DFT results

Calculations on monoclinic Ba2UCu2S5 (C2/m) with DFT (PBEsol) yield a highest spin magnetic moment among all atomic sites of 1.748 μB.
Calculations on the (100) surface of Fe7Co (I4/mmm) (9.9 Å film) with hybrid DFT (HSE06) (remark: doubtful: it includes the strain energy of another functional's geometry) yield a surface energy σ of 2.25 J/m².
Calculations on a neutral copper-site vacancy in trigonal Ni7Cu2 (P-31m) (periodic cell with 27 atoms) with DFT (PBEsol) yield a D(E) averaged from about 0.4 eV below to about 0.4 eV above EF of 1.505 states/eV per atom, a degree of spin polarisation around EF of -54.15 %, a net μ_spin per cell of 11.23 μB and a highest spin magnetic moment among all atomic sites of 0.630 μB.
Calculations on a sulfur-for-arsenic substitution (site 2 of 3) in triclinic In6As5Sb (P-1) (1 out of 10) with DFT (PBEsol) yield a D(E) averaged from about 0.4 eV below to about 0.4 eV above EF of 0.431 states/eV per atom.
Calculations on the tetragonal MgSc2Ge2 (101) surface (P4/mbm) (film 12.0 angstroms in thickness) with hybrid DFT (HSE06) yield a theoretical band-gap energy of 0.00 eV.
With PBEsol+D3, we obtain for a neutral selenium antisite on the magnesium site in rhombohedral MgSe2 (R-3m) (24-atom simulation cell, Se-rich chemical potentials) (remark: doubtful: it includes the strain energy of another functional's geometry) a ΔEf of 1.50 eV.
With DFT (PBEsol), we obtain for the monoclinic Ba2SnTe3 (001) surface (C2/c) (film 4.5 angstroms in thickness) a surface energy σ of 0.42 J/m².
With DFT (PBEsol), we obtain for orthorhombic MoGe5N8 (Pmma) (dopants on nearby sites) (remark: doubtful) a pair interaction energy E_int (negative values indicate attraction) of -1.740 eV.